boron nitride (BN) in F-43m, #216, Na_{B} center, defect charge -2, carrier-phonon scattering not included; PBEsol (partly with r2SCAN force constants) + T-matrix and Boltzmann transport (remark: the same calculation in r2SCAN missed its lab check on dopants that give free carriers; the defect's scattering is probably a little low); defect density required to reduce the lattice thermal conductivity by 10% at 300 K: 3.2e+18 cm^-3; defect density required to reduce the lattice thermal conductivity by 50% at 300 K: 5.9e+19 cm^-3
4H-SiC in P63mc, Hf on C's site, 4H polytype, hexagonal (h) C site, neutral, Hf relaxed off the site, like an interstitial beside a vacancy, averaged over directions; PBEsol (partly with r2SCAN force constants) + T-matrix and Boltzmann transport (remark: the same calculation in r2SCAN missed its lab check; from a small supercell, whose images affect the defect strongly; rough, as it relaxed to another structure than r2SCAN's; that move may be an artifact of one k-point; rough, as its distortion may be an artifact of one k-point); defect density required to reduce the lattice thermal conductivity by 10% at 300 K: 6.6e+17 cm^-3; defect density required to reduce the lattice thermal conductivity by 50% at 300 K: 1.1e+19 cm^-3
wurtzite gallium nitride in P63mc, #186, Ir_{Ga} center, defects of charge +2, no scattering by free electrons or holes, mean over crystal directions; PBEsol (partly with r2SCAN force constants) + T-matrix and Boltzmann transport (remark: the same calculation in r2SCAN missed its lab check on dopants that give free carriers; the defect's scattering is probably a little low; from a small supercell, whose images affect the defect strongly); defect density required to reduce the lattice thermal conductivity by 10% at 300 K: 2.4e+18 cm^-3; defect density required to reduce the lattice thermal conductivity by 50% at 300 K: 4.3e+19 cm^-3
rutile GeO2 in P42/mnm, Y on Ge's site, charge -1, no free-carrier scattering, averaged over directions; HSE06 (partly with r2SCAN force constants) + T-matrix and Boltzmann transport (remark: the same calculation in r2SCAN missed its lab check on dopants that give free carriers; the defect's scattering is probably a little low); defect density required to reduce the lattice thermal conductivity by 10% at 300 K: 2.5e+19 cm^-3; defect density required to reduce the lattice thermal conductivity by 50% at 300 K: 4.3e+20 cm^-3